First-principles data

1. zhangpeishanite (BaFCl), neutral V_Ba defect, 24 atoms/cell: PBE+D3(BJ) theoretical widest gap near the Fermi level 6.019 eV, theoretical gap between filled and empty levels 0.000 eV
2. Mg4S2SeTe [Imma], Br_S defect (site 1 of 2), 1 out of 8: PBE+D3(BJ) theoretical widest gap near the Fermi level 0.808 eV, theoretical gap between filled and empty levels 0.000 eV
3. GeSi5N8 [I-4], neutral Si vacancy (site 1 of 2), 28-atom cell: hybrid DFT (HSE06) theoretical widest gap near the Fermi level 2.812 eV, theoretical gap between filled and empty levels 1.240 eV, net spin moment of the cell 4 μB, largest spin moment on one atom 0.469 μB
4. ordered Ga0.75Al0.25N [Pmc21]: DFT-PBE theoretical widest gap near the Fermi level 2.222 eV, theoretical gap between filled and empty levels 2.222 eV; vs lab value: Ga0.75Al0.25N (alloy, amorphous): optical gap = 4.1 eV (film, from transmission cutoff near 300 nm, UV-visible transmission)
5. GeSSe, neutral V_Ge defect in a sheet, 36-atom simulation cell, biaxially strained in-plane by -1%: hybrid DFT (HSE06) theoretical widest gap near the Fermi level 0.514 eV, largest spin moment on one atom 0.071 μB
6. ordered Ge0.75Si0.25O2 [Cmmm], Al_Ge defect (site 1 of 2), 1 out of 6: PBE+D3(BJ) (remark: doubtful) theoretical widest gap near the Fermi level 2.235 eV
7. Sn2PtS2Se4 [Cm], Br_S defect (next to 2 Pt and 1 Sn), 1 out of 6: PBE+D3(BJ) theoretical widest gap near the Fermi level 0.275 eV, theoretical gap between filled and empty levels 0.000 eV
8. ordered AlSb0.75As0.25 [P-43m], neutral O_i defect, 32 atoms/cell: DFT-PBEsol theoretical widest gap near the Fermi level 0.802 eV, theoretical gap between filled and empty levels 0.802 eV
9. InGa5N6 [Cm]: DFT-PBE theoretical widest gap near the Fermi level 1.326 eV, theoretical gap between filled and empty levels 1.326 eV
10. BaSrF2I2 [R-3m], Rb substituting for Ba, 1 in 4: DFT (LDA) (remark: doubtful: the moment doesn't fit the electron count, so bands are partly filled on this k-mesh) theoretical widest gap near the Fermi level 1.516 eV, theoretical gap between filled and empty levels 0.000 eV
11. WMo3S5Se3 [Pm]: r²SCAN+D3(BJ) theoretical widest gap near the Fermi level 0.910 eV, theoretical gap between filled and empty levels 0.910 eV
12. Ga2AlPAs2 [P3m1], Si_Ga defect (next to 4 As), 12.5% Si doping: DFT-PBEsol theoretical widest gap near the Fermi level 0.874 eV, theoretical gap between filled and empty levels 0.000 eV